The (111) surface plane of cubic Y<sub>6</sub>Al<sub>2</sub>O (space group Fm-3m, no. 225) (16.4 Å slab) was studied in DFT-PBEsol, where its density of states within about 0.2 eV of the Fermi energy equals 1.020 states/eV per atom.

Within DFT-r2SCAN, Mg substituting for Zn in Ba2ZnSi3 (space group Fmmm) (1 in 4) is found to have a lattice constant a of 8.439 Å, a lattice constant b of 10.26 Å, a lattice constant c of 14.62 Å, an avg. dopant–NN distance (3 neighbors) of 2.558 Å and an atomic volume change ΔΩ/Ω<sub>0</sub> of 2.040 %.

Within DFT-PBEsol, scandium replacing calcium in monoclinic CaV<sub>2</sub>O<sub>5</sub> (space group P2<sub>1</sub>/m, no. 11) (1/4 substitution) (remark: doubtful: it relaxed to a cell whose proportions differ from the given one's by over 8%) is found to have a calculated largest energy gap near the Fermi level of 0.241 eV and a calculated ε(lowest unoccupied) − ε(highest occupied) of 0.000 eV.

Within optB88-vdW, zinc replacing germanium in scheelite ZrGeO<sub>4</sub> (1/4 substitution) is found to have a net magnetic moment of the simulation cell (spin only) of 2 μB and a maximum site-projected spin moment of 0.281 μB.

Within DFT-HSE06, a neutral gallium-on-indium antisite (next to 1 Ga, 2 Se and 1 Te) in a sheet of In<sub>2</sub>Ga<sub>4</sub>Te<sub>5</sub>Se (supercell size: 36 atoms, reference: pure elements) is found to have an energy of formation of -0.08 eV.

Au4In2SnSb (space group Pmm2) was studied in BLYP, where its calculated bandgap equals 0.00 eV.

cubic BaSrZrMnO<sub>6</sub> (space group F-43m, no. 216) was studied in DFT-r2SCAN (remark: not the ground state), where its bulk modulus equals 177 GPa.

Within PET-MAD-S 1.6 (machine-learned potential), rhombohedral Ba<sub>2</sub>AuSi (space group R3m, no. 160) is found to have a lowest zone-centre optic mode frequency (negative when imaginary) of 62.29 cm^-1.